Calculated properties

compound, symmetry, case, functional, formation energy [eV]
In6P5Sb, P1, "neutral antisite phosphorus on the indium sublattice (P_{In}) (site 5 of 6), 36-atom host supercell, chemical potentials taken from the elemental phases", GGA-PBEsol, 2.3